Calculations on a neutral In vacancy in chalcopyrite LiInTe2 [I-42d] with r2SCAN+rVV10 yield a change of the net moment by a vacancy of 1 μB. Calculations on Sr2La2O5 [Cmce] with r2SCAN+U, at the ground state's structure yield an estimated depth of Ce³⁺'s 5d level below the conduction band of 0.32 eV. Calculations on the (1-10) face of Hf5CrSr24O36 [P-3] with DFT (r2SCAN) yield an ionization energy of 3.1 eV. Calculations on the (11-1) face of YRb3O3 [C2/m] with DFT (r2SCAN) yield an ionization energy of 2.9 eV. With DFT (r2SCAN), we obtain for the (101) face of Co2Fe8Si [C2/m] a surface energy of 2.5 J/m2. With DFT (r2SCAN), we obtain for the neutral v_O defect in Gd2SrO4 [Pnma] a change of the net moment by a vacancy of 0.00 μB. Calculations on the (001) surface of ZnInGaO4 [Imma] with DFT (r2SCAN) yield a surface energy of 1.1 J/m2. With r2SCAN+rVV10, we obtain for CoSi3P3 [P21] a shear modulus of 104 GPa and a Young's modulus of 246 GPa. Calculations on NbGa4Mg3Ag8F28 [P1] with DFT (r2SCAN) yield an energy of formation of -2.5 eV/atom. With r2SCAN+rVV10, we obtain for AlSiS [R-3m] a net moment of 0.0 μB/atom. With DFT (r2SCAN), we obtain for Co3MnSi4 [R3] a largest atomic moment of 0.60 μB, a magnetisation of 0.27 T, a size of the spin polarisation at Fermi level of 40 % and a lead of parallel spins over the best other order of 27 meV per magnetic atom. With DFT (r2SCAN), we obtain for the (01-11) face of AuCu2 [P-3m1] a surface energy of 1.0 J/m2.